First-principles data

A Ga atom (bonded to 4 O; 2.37 Å from the defect) at interstitial H (charge -1; as a hydroxyl; nearest metals Ga at 2.4 Å, Zn at 2.7 Å, In at 2.7 Å, In at 2.9 Å and Ga at 2.9 Å) in low-density non-crystalline InGaZnO$_4$ (mass density 4.75 g/cm³) was studied in r2SCAN (remark: such values missed their lab check; a learned potential made the glass; it may ionize in a larger cell; metals trap two of the electrons, and in HSE06 such forms are almost never as stable as charge +1), where its quadrupole coupling C_Q of ⁷¹Ga equals -13.1 MHz and its field-gradient asymmetry η equals 0.44.